Simulation summary

According to r2SCAN ΔSCF on r2SCAN+rVV10 geometries, a surface Co atom (bonded to 7 Si, and to Ge of the adsorbate; 0.4 Å below the adsorbate-free surface's top heavy atom) beside reacted GeCl4 (split into Cl3Ge (on Co and Si) and Cl (on Co and Si)) on bare CoSi2(111), ending in a Si-Co-Si trilayer (coverage 0.91 per nm²) (remark: its lab check passed, but had no case like this; other products may be lower) has a Co 2p3/2 binding energy shift relative to the substrate peak of 0.17 eV, a Co 2p3/2 initial-state shift vs. the substrate line of 0.29 eV and a Co 2p3/2 XPS shift due to final-state effects, measured from the substrate's own peak of -0.12 eV.
At the r2SCAN ΔSCF on r2SCAN+rVV10 geometries level, a Co atom (in C10H8Co; bonded to 10 C, and to Co of the surface) of reacted CoCp2 (split into C10H8Co (on Co) and 2 × H (on Co)) on uncovered (0001) face of cobalt (coverage 1.19 per nm²) (remark: its lab check passed, but had no case like this; other products may be lower; less sure for a transition metal in a compound) shows a Co 2p3/2 binding energy shift relative to the substrate peak of 1.01 eV, a Co 2p3/2 initial-state shift vs. the substrate line of 0.53 eV and a Co 2p3/2 XPS shift due to final-state effects, measured from the substrate's own peak of 0.48 eV.